Calculations on a surface W atom (bonded to 10 W, and to C of the adsorbate; level with the adsorbate-free surface's top heavy atom) beside intact adsorbed C2H4 on bare W(110) (coverage 0.88 per nm²) with r2SCAN+rVV10 yield a minimum bond distance r_min(W–W) of 2.70 angstrom, a max. W-W bond distance of 3.18 angstrom and an interatomic distance of the W-C bond (substrate to adsorbate) of 2.43 angstrom.